WSeS (R3m), carriers: electrons / PBEsol, with HSE06's band energies (remark: not converged) / electron mobility along the highest-mobility axis (full matrix elements) 630 cm²/(V s) / ab-plane electron mobility μ_e for tetragonal, trigonal or hexagonal symmetry 630 cm²/(V s) / mobility of electrons along the unique axis c of a uniaxial crystal 520 cm²/(V s) / density-of-states-mass-weighted electron mobility 730 cm²/(V s) / electron transport relaxation time τ_e 180 fs
ZnMnIn4O8 (F-43m, cubic) / r²SCAN+U / ΔH_f -1.90 eV/atom
WTeSe (P-3m1) / r²SCAN+rVV10 / ΔH_f -0.30 eV/atom
ZnSiSe3 (Cm, monoclinic) / r²SCAN+rVV10 / ΔH_f -0.56 eV/atom